DFT results

We ran DFT-r2SCAN on an In atom (bonded to 6 O; 3.64 Å from the defect) at an O vacancy holding one H (charge +1; as H on metal; the missing O was bonded to 3 In; nearest metals In at 2.1 Å, In at 2.2 Å, In at 2.3 Å, In at 3.1 Å and In at 3.2 Å) in amorphous In2O3 (remark: such values missed their lab check, which had only other elements; a learned potential made the glass; the sign means little, as η is near 1) and found that its C_Q(¹¹⁵In) is -281 MHz and its quadrupolar asymmetry parameter ηQ is 0.97.
When an In atom (with a share of the trapped electrons; neighbours O at 2.07 and 2.07 Å; nearest metal Zn at 2.67 Å; 3.11 Å from the defect) at interstitial H (charge -1; as a hydroxyl; nearest metals Ga at 2.3 Å, In at 2.7 Å, Zn at 2.7 Å, In at 2.9 Å and In at 3.0 Å) in amorphous InGaZnO_x (In/Ga/Zn molar ratio 2/1/3) is calculated with HSE06 on r2SCAN geometries (remark: such values missed their lab check, which had only other elements; a learned potential made the glass; the structure isn't a minimum in HSE06; it may ionize in a larger cell; metals trap two of the electrons, and in HSE06 such forms are almost never as stable as charge +1), the C_Q(¹¹⁵In) is 564 MHz and the quadrupolar asymmetry parameter ηQ is 0.57.
We ran r2SCAN with semicore states on an In atom (bonded to 6 O at 2.10 to 2.25 Å) in amorphous InGaZnO_x (In/Ga/Zn molar ratio 1/4/1) (melt-quench model no. 4, without defects) (remark: such values missed their lab check, which had only other elements; a learned potential made the glass) and found that its C_Q(¹¹⁵In) is -68 MHz.
We ran LAK on r2SCAN geometries on an In atom (bonded to 6 O at 2.10 to 2.39 Å) in amorphous InGaZnO_x (In/Ga/Zn molar ratio 5/1/3) (melt-quench model no. 6, without defects) (remark: such values missed their lab check, which had only other elements; a learned potential made the glass; the sign means little, as η is near 1) and found that its C_Q(¹¹⁵In) is -180 MHz.
When an In atom (bonded to 6 O at 2.09 to 2.36 Å) in amorphous In-Zn oxide (In:Zn = 2:1) (defect-free, quenched sample 5) is calculated with LAK on r2SCAN geometries (remark: such values missed their lab check, which had only other elements; a learned potential made the glass), the C_Q(¹¹⁵In) is 200 MHz.
When an In atom (bonded to 6 O at 2.10 to 2.25 Å) in amorphous InGaZnO_x (In/Ga/Zn molar ratio 5/1/6) (melt-quench model no. 6, without defects) is calculated with LAK on r2SCAN geometries (remark: such values missed their lab check, which had only other elements; a learned potential made the glass; the sign means little, as η is near 1), the C_Q(¹¹⁵In) is -138 MHz.
We ran r2SCAN with semicore states on an In atom (bonded to 6 O at 2.11 to 2.26 Å) in amorphous InGaO_x (In/Ga = 2/1) (melt-quench model no. 3, without defects) (remark: such values missed their lab check, which had only other elements; a learned potential made the glass) and found that its C_Q(¹¹⁵In) is 154 MHz.
When an In atom (bonded to 5 O; 3.87 Å from the defect) at an O vacancy holding one H (charge -1; as H on metal; the missing O was bonded to 1 In, 1 Ga and 1 Zn; nearest metals Zn at 1.7 Å, In at 2.0 Å, Ga at 2.6 Å, Ga at 3.4 Å and Ga at 3.6 Å) in InGaZnO4 (amorphous, quench rate = 3 K/ps) is calculated with LAK on r2SCAN geometries (remark: such values missed their lab check, which had only other elements; a learned potential made the glass; metals trap two of the electrons, and in HSE06 such forms are almost never as stable as charge +1), the C_Q(¹¹⁵In) is 174 MHz.